Simulation summary

KTlSe₃ (Cmc2₁, no. 36); HISS+SOC; calculated minimum direct energy gap 1.419 eV
AgCu9 (Pmmm); EAM (force field); atomic volume 12.4 Å³/atom